optB86b-vdW predicts that Co2Ag2AlAs in P3m1 (ε_[0001] = +3%, uniaxial) has a calculated band-gap energy of 0.00 eV.
RPBE predicts that ordered Ba0.5Sr0.5PbO3 in P4/mmm (remark: doubtful: it includes the strain energy of another functional's geometry) has a heat of formation of -1.43 eV per atom.
DFT-LDA gives WNbS2Te2 in P3m1 (ε_[11-20] = -3%, uniaxial) (remark: doubtful: it includes the strain energy of another functional's geometry) an energy relative to the unstrained structure of -10.62 meV/atom.
SevenNet-0+D3(BJ) (machine-learned potential) gives LiScO2 in I41/amd a heat of formation of -3.14 eV per atom.